Calculated properties

- Pb₆SnSSe₆ (Cm, #8), neutral selenium vacancy (VSe) (site 2 of 6), pure-element reservoirs, 42-atom supercell: HSE06 hybrid DFT (remark: doubtful: it includes the strain energy of another functional's geometry) E_f 2.42 eV
- Ti₂ZnAl₃ (P6₃/mmc, #194), neutral titanium vacancy (VTi), pure-element reservoirs, 36-atom supercell: vdW-DF2 (remark: doubtful: it includes the strain energy of another functional's geometry) E_f 1.81 eV
- YAlSn₂ (P4/mmm, #123), neutral tin vacancy (VSn), pure-element reservoirs, 32-atom supercell: MACE-MPA-0 (machine-learned potential) E_f 0.62 eV
- Ga₇P₂As₂Sb₃ (Cm, #8), neutral antimony vacancy (VSb) (site 1 of 3), pure-element reservoirs, 42-atom supercell: r2SCAN meta-GGA (remark: doubtful) E_f 2.27 eV
- Hf₂Zn₃In (Fmmm, #69), neutral zinc vacancy (VZn) (next to 6 Hf, 3 In and 2 Zn), pure-element reservoirs, 36-atom supercell: vdW-DF3-opt2 (remark: doubtful: it includes the strain energy of another functional's geometry) E_f 1.86 eV
- Ir₄Co (C2/m, #12), neutral interstitial carbon atom (Cᵢ), 30-atom supercell, Co-rich conditions: GGA-PBEsol (remark: doubtful: it relaxed to a cell whose proportions differ from the given one's by over 8%) E_f 1.69 eV
- Cd3ZnSSe3 (Pm), neutral Zn-on-Cd antisite (site 3 of 3), 32-atom cell, from the pure elements: PET-OMAD-S (machine-learned potential) E_f -0.11 eV
- MgIr₂Sn₂ (Pmmn, #59), neutral iridium vacancy (VIr) (8-fold site), pure-element reservoirs, 30-atom supercell: SevenNet-l3i5 (machine-learned potential) E_f 0.55 eV
- Al3B2N5 (R3m), neutral N vacancy (site 5 of 5), 40-atom cell, from the pure elements: r2SCAN meta-GGA E_f 5.74 eV
- Y6Si2SbTe3 (P-1), neutral Y vacancy (next to 3 Si and 3 Te), 36-atom cell, from the pure elements: PET-OMAD-S (machine-learned potential) E_f 4.34 eV
- CaMgZn₂Al₂ (P3̄m1, #164), neutral magnesium vacancy (VMg), pure-element reservoirs, 36-atom supercell: HSE06 hybrid DFT (remark: doubtful: it includes the strain energy of another functional's geometry) E_f 1.08 eV
- ordered Ba₀.₂₅Sr₀.₇₅S (P4/mmm, #123), neutral sulfur vacancy (VS) (next to 6 Sr), pure-element reservoirs, 32-atom supercell: HSE06 hybrid DFT (remark: doubtful: it includes the strain energy of another functional's geometry) E_f 5.00 eV